DFT-r2SCAN predicts that LiAuSi2 (P-6m2, #187) has a volume per atom of 31.1 Å³ per atom.